Within TPSS, cubic perovskite cesium triiodogermanate is found to have a ΔH_f of -0.96 eV per atom.

Within BLYP, In₂AlP₂As (#156) is found to have a calculated energy gap of 0.17 eV.